* bare Co(0001) vs. a-SiO₂ (4.1 OH/nm²), initial uptake of tricarbonyl(trimethylenemethane)ruthenium after the inhibitor acetylacetone (enol) (100 Pa; a full layer wherever it stays), precursor partial pressure 10 Pa: transition-state theory on rev-vdW-DF2//r2SCAN+rVV10 (no better than guessing on published processes) (remark: this method missed its lab check on sticking probabilities; first steps on ideal surfaces, not a film's selectivity; one patch of a glass that a learned potential made; the limits are for a further step that takes 1 s or no time; the reference surface relaxed to a lower form; the slab has a lower form; this approach missed its lab check on selectivity; uptake on Co(0001) is rough) lower limit of log10 of the uptake rate on Co(0001) over that on SiO2 (250 °C) -10.8, lower limit of log10 of the uptake rate on Co(0001) over that on SiO2 (350 °C) -9.5, upper limit of log10 of the uptake rate on Co(0001) over that on SiO2 (250 °C) -8.4, upper limit of log10 of the uptake rate on Co(0001) over that on SiO2 (350 °C) -5.5